Calculated properties

## h-BN [P63/mmc], -1.5% uniaxial strain along [0001]
rev-vdW-DF2 results
electron effective mass: 0.50 electron masses

## cubic thallium lead iodide TlPbI3 [Pm-3m, No. 221], external pressure of 6 GPa
GGA-PBE results
remark: without LO-TO splitting
highest zone-center phonon: 155 cm⁻¹

## hexagonal yttrium manganese hafnium germanide YMn3Hf3Ge6 [P6mm, No. 183]
r²SCAN results
remark: doubtful: it relaxed to a cell whose proportions differ from the given one's by over 8%
volume: 18.8 Å³ per atom

## GeSe2, two-dimensional structure
PBE+D3(BJ) results
remark: doubtful
density of states within about 0.2 eV of the Fermi level: 0.296 states/eV per atom

## PtTe2 [P-3m1]
LDA+SOC results
density of states within about 0.2 eV of the Fermi level: 0.462 states/eV per atom
mean Fermi velocity: 5.376 10⁵ m/s

## tetragonal intermetallic Zr2Ag [I4/mmm, No. 139]
EAM (force field) results
remark: doubtful: it relaxed to a cell whose proportions differ from the given one's by over 8%; without LO-TO splitting
highest zone-center phonon: 179 cm⁻¹

## tetragonal intermetallic Ti2Co3Al3 [P-4m2, No. 115], +1.5% isotropic strain within the (001) plane
GGA-PBE results
strain normal to the (001) plane: -1.827 %

## Cu3Au-type PdCu3, starting from P4/mmm structure 2
GGA-PBEsol results
remark: doubtful: it includes the strain energy of another functional's geometry
energy relative to the P4/mmm (form 1) structure: 3.22 meV/atom